DFT results

AlCaMgPt$_2$ (I$\bar{4}$m2, tetragonal); PBEsol; density of states N(E) averaged over approximately E$_F$ ± 0.2 eV 0.404 states/eV per atom
K2TaNbO6 (Cm), neutral K vacancy (site 1 of 2), 30-atom cell; HSE06 (remark: doubtful: the k-mesh, or the interpolation on it, may be too coarse); theoretical largest E$_g$ near the Fermi energy 3.186 eV; vs lab value: undoped KTa0.5Nb0.5O3 (alloy): band gap 3.6 eV
LiVSe2 (R3m), (11-20) surface, 16.8 Å film; PBEsol; E$_{surf}$ 0.95 J/m^2
Cs2Rb2OAt2 (I4/mmm), (100) surface, 14.2 Å film; r2SCAN+D4; E$_{vac}$ − E$_{CBM}$ 1.54 eV
HoPtSb (F-43m), neutral Sb vacancy, 24-atom cell; PBEsol; density of states N(E) averaged over approximately E$_F$ ± 0.4 eV 1.750 states/eV per atom; spin polarisation in the vicinity of the Fermi level -85.60 %; total magnetic moment per cell 30.07 μB; largest local magnetic moment (spin contribution) 3.703 μB
Nb$_2$PtZr (Ama2, orthorhombic); HSE06 (remark: doubtful: it includes the strain energy of another functional's geometry); E$_{form}$ -0.56 eV per atom
GeNaP(11$\bar{2}$0) surface (P6$_3$mc, hexagonal), d$_{slab}$ = 10.9 Å; HISS; theoretical band gap 1.16 eV
Sr2CuO3 (Immm); PBEsol+D3(BJ); density of states N(E) averaged over approximately E$_F$ ± 0.4 eV 0.126 states/eV per atom
Al$_4$InP$_3$Sb$_2$ (Cm, monoclinic); SCAN; theoretical largest E$_g$ near the Fermi energy 1.220 eV; theoretical highest occupied to lowest unoccupied eigenvalue gap 1.220 eV
O$_6$PbSnTi$_2$ (Amm2, orthorhombic); LDA; theoretical largest E$_g$ near the Fermi energy 1.217 eV; theoretical highest occupied to lowest unoccupied eigenvalue gap 1.217 eV
1T-S$_2$Ti, Ti-site Sn, substituted fraction x = 1/9; MACE-MPA-0+D3(BJ) (machine-learned potential); substitutional energy 3.28 eV
ScSb3Se4Te2 (Pm), sheet, 2 layers; LDA (remark: doubtful); E$_{vac}$ − E$_{CBM}$ 4.07 eV
MgS$_3$Zn$_2$ (P31m, trigonal), S-site Br (next to 4 Zn), substituted fraction x = 1/18; vdW-DF3-opt2; theoretical largest E$_g$ near the Fermi energy 2.231 eV; theoretical highest occupied to lowest unoccupied eigenvalue gap 0.000 eV
HfTaGe (P4/nmm), (001) surface, 22.2 Å film; MGGAC; density of states N(E) averaged over approximately E$_F$ ± 0.2 eV 0.683 states/eV per atom
La$_2$O$_2$Pd (I4/mmm, tetragonal); LDA; m$_e$* 0.58 mₑ
AuCuPd$_4$Pt$_2$ (I4/mmm, tetragonal); PET-OMAD-S (machine-learned potential); B$_0$ 209 GPa